DFT results

When CdZn₁₂ [I4/mmm, no. 139] is calculated with DFT-r2SCAN, the volume is 15.3 Å³ per atom.
When Sr₂Pd₂GeP [P6̄m2, no. 187] is calculated with r2SCAN+rVV10, from the optical spectrum, the plasma energy of the free electrons is 5.18 eV.
We ran r2SCAN+rVV10 on delafossite AgRhO2 [R-3m] and found that its volume is 12.6 Å³ per atom.
We ran r2SCAN, of the electrons alone, at long wavelengths on Na₂BeF₄ [P2₁/c, no. 14] and found that its refractive index is 1.352 and its birefringence is 0.003.
Experiment gives BaO (Fm-3m) a band gap of 4.0 eV (rocksalt). When B1 BaO is calculated with G0W0 from r2SCAN, the theoretical band gap by G0W0 to which the spectrum is moved is 3.84 eV and the theoretical band gap by G0W0 is 3.84 eV.
We ran r2SCAN+rVV10 on NaCdAs [Pnma] and found that its density-of-states mass of the electrons is 0.02 mₑ, its electron mass in the lightest direction is 0.02 mₑ, its electron mass in the heaviest direction is 0.03 mₑ, its electrons' distance to the next band at their edge is 0.62 eV, its density-of-states mass of the holes is 1.29 mₑ and its hole mass in the lightest direction is 0.55 mₑ.
We ran DFT-HSE06 on K2MgF4 [I4/mmm] and found that its theoretical least direct gap is 8.91 eV.
We ran a learned potential, quasi-harmonic to first order, on a structure that the potential relaxed and DFT didn't on Be₃B₂N [P6̄m2, no. 187] and found that its thermal expansion along c at 300 K by a learned potential is 6.2 10⁻⁶/K.
When BaAcTl₂ [Amm2, no. 38] is calculated with DFT-r2SCAN, the volume is 38.9 Å³ per atom.
When cubic perovskite CsGeBr₃ is calculated with DFT-r2SCAN, the density is 4.34 g/cm³, the energy above competing phases is 21 meV/atom and the cohesive energy is 2.93 eV/atom.
We ran an independent-particle absorption spectrum (r2SCAN, shifted to HSE06's gap) on Hg6(B3O6)(BO3) [R3] and found that its birefringence at 589 nm is 0.172, its refractive index at 589 nm is 2.16 and its theoretical height of the onset of absorption above the band gap is 0.16 eV.
When PbHg₂I₃Cl₃ [R3, no. 146] is calculated with r2SCAN+rVV10, the depth of the polar well is 36.6 meV per atom and the barrier to reversing the polarisation is 36.6 meV per atom.